- AlGa$_2$In$_3$P$_6$ in No. 156: r2SCAN+D3(BJ) computed widest gap near the Fermi level 1.209 eV, computed gap between filled and empty levels 1.209 eV
- AgNaCl$_2$ in No. 156, manganese dopant on a silver site ($\mathrm{Mn_{Ag}}$) (site 2 of 3), 1 in 9: DFT-LDA (remark: doubtful: it includes the strain energy of another functional's geometry) substitution energy 1.16 eV
- BiSbSeTe$_2$ in No. 6, iodine dopant on a tellurium site ($\mathrm{I_{Te}}$) (next to 1 Bi, 2 Sb and 3 Te), 25% I: PBE+D3(BJ) lattice constant a 7.509 Å, lattice constant b 4.331 Å, lattice constant c 10.14 Å, mean distance from the doped site to its 6 nearest neighbours 3.445 Å, change in volume per atom 3.684 %
- Nb$_2$TaTiC$_4$ in No. 99, neutral titanium vacancy ($\mathrm{V_{Ti}}$), 32-atom cell, from the pure elements: DFT (PBEsol) defect formation energy 6.40 eV
- delta-CuTi in No. 123, neutral copper vacancy ($\mathrm{V_{Cu}}$), 32-atom cell: DFT (PBEsol) density of states within about 0.4 eV of the Fermi level 1.185 states/eV per atom
- NiFe in P-6m2, (11-20) surface, 4.9 Å film: PET-OMat-S (machine-learned potential) surface energy 2.39 J/m²
- Al$_2$CaSi$_2$, (11-20) film, about 8 Å thick, with Y for the outermost Ca: DFT (PBEsol) density of states within about 0.2 eV of the Fermi level 0.463 states/eV per atom
- Cd$_2$HgS$_2$Se(11-20) surface in No. 156, 8.4 Å film: Stillinger-Weber (force field) surface energy 0.78 J/m²
- CoVSi in No. 216, palladium dopant on a cobalt site ($\mathrm{Pd_{Co}}$), 12.5% Pd: B3LYP computed gap between filled and empty levels 0.000 eV
- ordered Sn$_{0.5}$Ge$_{0.5}$Se in No. 26: HSE06@PBE computed smallest direct gap 1.432 eV
- MnCs$_2$S$_2$ in No. 72: r2SCAN meta-GGA largest spin moment on one atom 4.278 μB
- Zr$_5$HfN$_6$ in No. 187, carbon dopant on a nitrogen site ($\mathrm{C_{N}}$) (site 1 of 3), 16.7% C: r2SCAN meta-GGA density of states within about 0.4 eV of the Fermi level 0.246 states/eV per atom